DFT results

LuYCo2C2 (space group P42/mcm), (113) surface / r2SCAN meta-GGA / surface energy γ: 2.02 J/m²
PdHf2O6 (space group P21/c) / r2SCAN meta-GGA / theoretical density: 9.09 g cm⁻³ / energy above the convex hull of competing phases: 42 meV atom⁻¹ / cohesive energy E_c: 6.41 eV atom⁻¹
NiGeWO6 (space group P21/c) / r2SCAN+U (remark: the magnetic order is undecided) / net spin moment: 0.00 μ_B/atom
V8WGe (space group R-3m) / r2SCAN meta-GGA / net spin moment: 0.00 μ_B/atom
NiInAlO4 (space group P2221) / r2SCAN+U / formation enthalpy: -2.23 eV atom⁻¹
Bi2NiO5 (space group P-1) / r2SCAN+U+rVV10 / formation enthalpy: -1.16 eV atom⁻¹
Ag2Th2N2TeSe (space group R3m) / r2SCAN meta-GGA / shear elastic modulus: 43 GPa / E: 111 GPa
Hf2MoMn3 (space group P63/mmc), u: 6.6, double counting: fixed, kelvin: 600 / PBEsol+DMFT at 600 K with U = 6.6 eV and a fixed double counting, paramagnetic / paramagnetic DMFT band gap: 0.0 eV / m*/m_band (DMFT): 2.50 / DMFT electronic specific heat coefficient per formula unit: 57.8 mJ/(mol K²) / maximum single-axis long-lived local moment of the paramagnetic phase from DMFT: 1.40 μB / largest equal-time local moment ⟨m_z²⟩^(1/2) from dynamical mean-field theory (DMFT): 2.49 μB
Ni3PtO5 (space group C2/m) / r2SCAN+U / cell volume per atom: 10.4 A^3/atom
BaCdPF (space group R-3m), (0001) surface / r2SCAN meta-GGA / ionization potential (IP): 2.90 eV
Mg2Zn2SiN4 (space group Pbca) / r2SCAN meta-GGA / cell volume per atom: 11.8 A^3/atom
TiV2O4 (space group Imma) / r2SCAN+U / energy gain ΔE of the lowest spin order identified, collinear or noncollinear, vs. the candidate's own order: 0.0 meV per magnetic atom / frozen-geometry noncollinear (NCL) energy gain: 3.4 meV per magnetic atom / energy lowering from the most stable collinear to a non-collinear spin structure: 0.0 meV per magnetic atom / noncoplanar stabilization energy relative to the most stable coplanar or collinear spin configuration: 0.0 meV per magnetic atom / stabilisation of the most favourable collinear or non-collinear magnetic structure with respect to FM: 179 meV per magnetic atom / net magnetization μ₀M with unconstrained spin directions: 0.00 T
NiV2O6 (space group P-1), (110) surface / r2SCAN+U / surface energy γ: 0.56 J/m²
BiFe2SbO6 (space group Cm) / r2SCAN+U / calculated E_gap: 2.06 eV
cubic strontium chloride / diffusion Monte Carlo on cohesion (with LDA's fixed nodes) / atomisation energy per atom calculated with diffusion QMC: 4.36 eV atom⁻¹; vs expt.: cohesive energy 302.7 kcal/mol (298 K)
Tl2WO6 (space group P321) / r2SCAN+rVV10 / cell volume per atom: 13.1 A^3/atom
CaGe2Bi2 (space group P-3) / r2SCAN meta-GGA / net spin moment: 0.00 μ_B/atom
Y3TiPd12 (space group Im-3m), (211) surface / r2SCAN meta-GGA / surface energy γ: 1.74 J/m²
Ge4Te3S (space group R3m), (10-14) surface / r2SCAN+rVV10 / surface energy γ: 0.35 J/m²
Sr2MgIrO6 (space group Fm-3m) / r2SCAN meta-GGA / formation enthalpy: -2.32 eV atom⁻¹
NaAgFe2S4 (space group I-4) / r2SCAN meta-GGA / shear elastic modulus: 14 GPa / E: 38 GPa
MgW9O24 (space group R3) / r2SCAN+U (remark: the magnetic order is undecided) / net spin moment: 0.06 μ_B/atom
Sn3Ge (space group Pmma), start: HSE06 / G0W0 from HSE06 with spin-orbit coupling / E_inv (G0W0, negative for inverted bands): -0.92 eV
FeSi3P5 (space group P1) / r2SCAN+rVV10 / net spin moment: 0.09 μ_B/atom
Co3Cu5 (space group P4/mmm) / PBEsol+DMFT at 600 K with a fixed double counting, paramagnetic / paramagnetic DMFT band gap: 0.0 eV / m*/m_band (DMFT): 2.14 / DMFT electronic specific heat coefficient per formula unit: 45.9 mJ/(mol K²) / largest equal-time local moment ⟨m_z²⟩^(1/2) from dynamical mean-field theory (DMFT): 1.62 μB / maximum single-axis long-lived local moment of the paramagnetic phase from DMFT: 0.85 μB
BaSrMgWO6 (space group F-43m) / r2SCAN meta-GGA / bulk modulus: 140 GPa
HgNi4O5 (space group R-3m) / r2SCAN+U / bulk modulus: 179 GPa
Mn4SiO10 (space group P42/mnm) / a test of r2SCAN+U's magnetic order (no splitting calculated) (remark: not an altermagnet) / HSE06 mean altermagnetic band splitting: 0.000 eV
CdFe2S4 (space group I-42m) / r2SCAN+rVV10 / net spin moment: 0.00 μ_B/atom
Cr3GaC (space group Pm-3m) / r2SCAN meta-GGA / theoretical density: 6.40 g cm⁻³ / energy above the convex hull of competing phases: 81 meV atom⁻¹ / cohesive energy E_c: 4.19 eV atom⁻¹ / density of states at the Fermi level: 0.41 per eV per atom
Co2RhSb3 (space group P63/mmc) / r2SCAN+rVV10 / theoretical density: 9.43 g cm⁻³ / energy above the convex hull of competing phases: 88 meV atom⁻¹ / cohesive energy E_c: 4.23 eV atom⁻¹ / density of states at the Fermi level: 0.49 per eV per atom
InGaV2O6 (space group Pna21) / r2SCAN+U / cell volume per atom: 11.3 A^3/atom